First-principles data

When the reaction [C6H5N]H* + Mo(NMe2)4 → [C6H5N]Mo(NMe2)3* + HNMe2 (Mo(NMe2)4 = tetrakis(dimethylamido)molybdenum) at a full inhibitor layer of aniline (bound by aniline + OH* → C6H6N* + H2O; 4.5 per nm²), less one molecule per cell, on amorphous Al2O3 film surface with an areal OH density of 7.2/nm² (1.11 nm² supercell, gas pressure 10 Pa) is calculated with transition-state theory on optB88-vdW//r²SCAN+rVV10 (remark: not checked against measurements; an unconfirmed saddle; its electronic state is in doubt; one patch of a glass that a learned potential made; the slab has a lower form; with estimated vibrations), the Arrhenius activation energy for reaction from the adsorbed state (250 °C) is 2.36 eV, the log10 k_fwd (k_fwd in s⁻¹, adsorbed reactant) at 250 °C is -13.3, the log10 of the backward rate constant (s⁻¹) at 250 °C is 9.2 and the log10 of the reactive sticking coefficient at 250 °C is -24.0.